SevenNet-l3i5 (machine-learned potential) gives the Cr₄AlGeC₂ (11-20) surface (P-6m2) (film thickness 7.1 Å) a specific surface energy of 2.29 J/m².
PBEsol gives Hf₃Co₄Ge₄ (Immm) a density of electronic states g(E) within roughly 0.4 eV on either side of the Fermi level of 0.686 states/eV per atom.